DFT results

DFT-r2SCAN gives triclinic SrRuF6 (P-1, triclinic) a bulk-to-shear modulus ratio of 2.00, a longitudinal sound velocity of 4.18 km s⁻¹, a shear-wave speed c$_s$ of 2.29 km s⁻¹, a mean sound velocity v$_m$ of 2.55 km s⁻¹, a Debye temperature of 325 K and a minimum phonon thermal conductivity of 0.89 W m-1 K-1.
r2SCAN+rVV10 gives Cs4Pr6OsI13 (C2/m) a bulk-to-shear modulus ratio of 2.19, a longitudinal sound velocity of 2.39 km s⁻¹, a shear-wave speed c$_s$ of 1.27 km s⁻¹, a mean sound velocity v$_m$ of 1.42 km s⁻¹, a Debye temperature of 120 K and a minimum phonon thermal conductivity of 0.22 W m-1 K-1.
DFT-r2SCAN predicts that hexagonal Ta$_3$GeC$_2$ (P6$_3$/mmc, No. 194) (remark: metallic, and in good metals electrons carry most of the heat) has a bulk-to-shear modulus ratio of 2.21, a longitudinal sound velocity of 5.46 km s⁻¹, a shear-wave speed c$_s$ of 2.90 km s⁻¹, a mean sound velocity v$_m$ of 3.24 km s⁻¹, a Debye temperature of 409 K and a minimum phonon thermal conductivity of 1.1 W m-1 K-1.
DFT-r2SCAN predicts that Ni6CuZn2 (C2/m) (remark: metallic, and in good metals electrons carry most of the heat) has a bulk-to-shear modulus ratio of 2.40, a longitudinal sound velocity of 5.69 km s⁻¹, a shear-wave speed c$_s$ of 2.94 km s⁻¹, a mean sound velocity v$_m$ of 3.30 km s⁻¹, a Debye temperature of 441 K and a minimum phonon thermal conductivity of 1.3 W m-1 K-1.
DFT-r2SCAN predicts that Sc2Pt9In (P4/mmm) (remark: metallic, and in good metals electrons carry most of the heat) has a bulk-to-shear modulus ratio of 2.53, a longitudinal sound velocity of 4.42 km s⁻¹, a shear-wave speed c$_s$ of 2.25 km s⁻¹, a mean sound velocity v$_m$ of 2.52 km s⁻¹, a Debye temperature of 299 K and a minimum phonon thermal conductivity of 0.79 W m-1 K-1.
DFT-r2SCAN gives hexagonal EuNi$_5$ (P6/mmm, No. 191) (remark: metallic, and in good metals electrons carry most of the heat) a bulk-to-shear modulus ratio of 2.14, a longitudinal sound velocity of 5.05 km s⁻¹, a shear-wave speed c$_s$ of 2.71 km s⁻¹, a mean sound velocity v$_m$ of 3.03 km s⁻¹, a Debye temperature of 377 K and a minimum phonon thermal conductivity of 1.0 W m-1 K-1.
DFT-r2SCAN predicts that orthorhombic Ti$_5$Pt$_6$Zn (Immm, No. 71) (remark: metallic, and in good metals electrons carry most of the heat) has a bulk-to-shear modulus ratio of 2.38, a longitudinal sound velocity of 4.90 km s⁻¹, a shear-wave speed c$_s$ of 2.54 km s⁻¹, a mean sound velocity v$_m$ of 2.85 km s⁻¹, a Debye temperature of 342 K and a minimum phonon thermal conductivity of 0.91 W m-1 K-1.
r2SCAN+rVV10 predicts that cubic Y$_2$GeSe$_4$ (Fd$\bar{3}$m, No. 227) has a bulk-to-shear modulus ratio of 5.71, a longitudinal sound velocity of 3.70 km s⁻¹, a shear-wave speed c$_s$ of 1.39 km s⁻¹, a mean sound velocity v$_m$ of 1.58 km s⁻¹, a Debye temperature of 154 K and a minimum phonon thermal conductivity of 0.38 W m-1 K-1.
r2SCAN+rVV10 gives cubic distrontium nitride (Sr$_2$N) (Fd$\bar{3}$m, No. 227) (remark: metallic, and in good metals electrons carry most of the heat) a bulk-to-shear modulus ratio of 1.93, a longitudinal sound velocity of 4.01 km s⁻¹, a shear-wave speed c$_s$ of 2.22 km s⁻¹, a mean sound velocity v$_m$ of 2.47 km s⁻¹, a Debye temperature of 242 K and a minimum phonon thermal conductivity of 0.51 W m-1 K-1.
r2SCAN+rVV10 gives trigonal GaGeSb (P$\bar{3}$m1, No. 164) (remark: metallic, and in good metals electrons carry most of the heat) a bulk-to-shear modulus ratio of 1.61, a longitudinal sound velocity of 4.41 km s⁻¹, a shear-wave speed c$_s$ of 2.57 km s⁻¹, a mean sound velocity v$_m$ of 2.85 km s⁻¹, a Debye temperature of 284 K and a minimum phonon thermal conductivity of 0.60 W m-1 K-1.
DFT-r2SCAN gives tetragonal SrAg$_2$MnS$_4$ (I$\bar{4}$2m, No. 121) (remark: metallic, and in good metals electrons carry most of the heat) a bulk-to-shear modulus ratio of 3.28, a longitudinal sound velocity of 3.84 km s⁻¹, a shear-wave speed c$_s$ of 1.79 km s⁻¹, a mean sound velocity v$_m$ of 2.01 km s⁻¹, a Debye temperature of 215 K and a minimum phonon thermal conductivity of 0.53 W m-1 K-1.
DFT-r2SCAN gives orthorhombic MnCo$_6$Al$_5$ (Cmmm, No. 65) (remark: metallic, and in good metals electrons carry most of the heat) a bulk-to-shear modulus ratio of 1.56, a longitudinal sound velocity of 7.08 km s⁻¹, a shear-wave speed c$_s$ of 4.16 km s⁻¹, a mean sound velocity v$_m$ of 4.61 km s⁻¹, a Debye temperature of 610 K and a minimum phonon thermal conductivity of 1.7 W m-1 K-1.
DFT-r2SCAN gives Mg3PN (P4/mbm) a bulk-to-shear modulus ratio of 1.20, a longitudinal sound velocity of 8.75 km s⁻¹, a shear-wave speed c$_s$ of 5.50 km s⁻¹, a mean sound velocity v$_m$ of 6.06 km s⁻¹, a Debye temperature of 742 K and a minimum phonon thermal conductivity of 1.9 W m-1 K-1.
DFT-r2SCAN predicts that orthorhombic Sc$_2$HfPd$_3$Ge$_3$ (Amm2, No. 38) (remark: metallic, and in good metals electrons carry most of the heat) has a bulk-to-shear modulus ratio of 2.55, a longitudinal sound velocity of 4.97 km s⁻¹, a shear-wave speed c$_s$ of 2.52 km s⁻¹, a mean sound velocity v$_m$ of 2.82 km s⁻¹, a Debye temperature of 327 K and a minimum phonon thermal conductivity of 0.84 W m-1 K-1.
DFT-r2SCAN gives cubic Ni$_3$PtO (Pm$\bar{3}$m, No. 221) (remark: metallic, and in good metals electrons carry most of the heat) a bulk-to-shear modulus ratio of 2.27, a longitudinal sound velocity of 4.83 km s⁻¹, a shear-wave speed c$_s$ of 2.55 km s⁻¹, a mean sound velocity v$_m$ of 2.85 km s⁻¹, a Debye temperature of 378 K and a minimum phonon thermal conductivity of 1.1 W m-1 K-1.
DFT-r2SCAN predicts that orthorhombic Fe$_3$GaAl$_2$ (Pmmm, No. 47) (remark: metallic, and in good metals electrons carry most of the heat) has a bulk-to-shear modulus ratio of 1.65, a longitudinal sound velocity of 6.23 km s⁻¹, a shear-wave speed c$_s$ of 3.61 km s⁻¹, a mean sound velocity v$_m$ of 4.00 km s⁻¹, a Debye temperature of 512 K and a minimum phonon thermal conductivity of 1.4 W m-1 K-1.